| compound | space group | case | functional | remark | computed band gap [eV] | experiment |
|---|---|---|---|---|---|---|
| Ti₃GeC | Cmcm | - | r²SCAN | - | 0.0 | - |
| (001) PdTiP surface | Pnma | 7.3 Å thick layer | HSE12s | - | 0.0 | - |
| (001) Mn₄GeS₈ surface | F4̄3m | 4.6 Å thick layer | DFT-LDA | - | 0.0 | - |
| Ni₇Mo₆ | R3̄m | - | GGA-PBEsol | - | 0.0 | - |
| MgZrNi2 | Amm2 | (010) surface, 6.7 Å film | HSE | - | 0.0 | - |
| Hf2Ta2Se2TeS5 | Cm | - | rVV10 | - | 0.0 | - |
| ZnTa2O6 | Imm2 | (100) surface, 5.6 Å film | HISS | - | 6.2 | bulk ZnTa2O6 (Pbcn): band gap 4.36 eV |
| (112̄0) ordered Rb₂S₀.₅Se₀.₅ surface | R3̄m | 5.5 Å thick layer | TASK | doubtful: the result may have an error that comes from the set-up or the analysis | 2.7 | - |